Crystal  System  Method  Remark  Result
amorphous Al2O3 bearing 7.2 fluorine atoms per square nanometer  Al atom (bonded to 2 C, and to F of the surface) of intact adsorbed AlMe3, adsorbate coverage of 0.90 per nm²  PBEsol ΔSCF on r²SCAN+rVV10 geometries  its lab check passed, but had no case like this; one small patch, and a learned potential made the glass; the surface is metastable, as it has a lower form; partly dissociated, with a bond stretched by over 18%; its calibration, in a metal, may not carry over; at best metastable, as a reacted form is lower; a bond of the surface opens  Al 2p3/2 core ionization energy (relative to the vacuum level of the surface with no adsorbate, calibrated using one experimental peak) 80.51 eV
pristine NiAl(110)  surface Al atom (bonded to 6 Ni and 2 Al, and to N of the adsorbate; 0.3 Å above the adsorbate-free surface's top heavy atom; one of 2 alike) beside intact adsorbed SiMe2(NMe2)2, adsorbate coverage of 1.08 per nm²  PBEsol ΔSCF on r²SCAN+rVV10 geometries  its lab check passed, but had no case like this; its calibration, in a metal, may not carry over  Al 2p3/2 core-electron binding energy (CEBE) from E_F on a scale anchored to one measured line 72.73 eV
bare RuAl(110)  surface Al atom (bonded to 6 Ru and 4 Al, and to Cl of the adsorbate; 0.1 Å below the adsorbate-free surface's top heavy atom) beside reacted TaCl5 (split into Cl4Ta (on Al and Ru) and Cl (on Al and Ru)), coverage 1.00 per nm²  r²SCAN ΔSCF on r²SCAN+rVV10 geometries  its lab check passed, but had no case like this; its calibration, in a metal, may not carry over; other products may be lower  Al 2p3/2 core-electron binding energy (CEBE) from E_F on a scale anchored to one measured line 72.38 eV
silanol-terminated SiO2 (α-cristobalite, (101) face) with 4.9 single ≡Si–OH sites per nm²  Al atom (in C4H9AlO; bonded to O and C, and to 2 O of the surface) of the adsorbed product of the step O-AlMe(OiPr)* + H → O-Al(OiPr)(CH2)* + H2 (earlier: AlMe2(OiPr) monomer binds at O-H and loses Me as CH4), adsorbate coverage of 0.61 per nm²  HSE06 ΔSCF on r²SCAN+rVV10 geometries  its lab check passed, but had no case like this; its calibration, in a metal, may not carry over; the product may have lower forms  Al 2p3/2 core ionization energy (relative to the vacuum level of the surface with no adsorbate, calibrated using one experimental peak) 79.57 eV
clean W(110)  Al atom (in C2H6Al; bonded to 2 C, and to 4 W of the surface) of reacted AlMe2Cl (split into C2H6Al (on W) and Cl (on W)), adsorbate coverage of 0.88 per nm²  r²SCAN ΔSCF on r²SCAN+rVV10 geometries  its lab check passed, but had no case like this; its calibration, in a metal, may not carry over; other products may be lower  Al 2p3/2 core-electron binding energy (CEBE) from E_F on a scale anchored to one measured line 72.23 eV
clean Co(0001)  Al atom (in C4H10Al; bonded to 2 C, and to 3 Co of the surface) of reacted AlEt3 (split into C4H10Al (on Co) and C2H5 (on Co)), adsorbate coverage of 1.19 per nm²  PBEsol ΔSCF on r²SCAN+rVV10 geometries  its lab check passed, but had no case like this; its calibration, in a metal, may not carry over; other products may be lower  Al 2p3/2 core-electron binding energy (CEBE) from E_F on a scale anchored to one measured line 72.19 eV
bare AlN(10-10)  surface Al atom (bonded to 3 N, and to O of the adsorbate; level with the adsorbate-free surface's top heavy atom; one of 2 alike) beside reacted HCOOH (split into CHO2 (on Al) and H (on N)), coverage 1.08 per nm²  HSE06 ΔSCF on r²SCAN+rVV10 geometries  its lab check passed, but had no case like this; its calibration, in a metal, may not carry over; other products may be lower  Al 2p3/2 core ionization energy (relative to the vacuum level of the surface with no adsorbate, calibrated using one experimental peak) 77.85 eV
Ru(0001) with 1 ML of H in fcc sites  Al atom (in C4H10AlO; bonded to O and C, and to 2 Ru of the surface) of reacted AlMe2(OiPr) (split into C4H10AlO (on Ru) and CH4 (with H from the slab, with no bond to the surface)), adsorbate coverage of 0.99 per nm²  PBEsol ΔSCF on r²SCAN+rVV10 geometries  its lab check passed, but had no case like this; its calibration, in a metal, may not carry over; other products may be lower  Al 2p3/2 core-electron binding energy (CEBE) from E_F on a scale anchored to one measured line 72.52 eV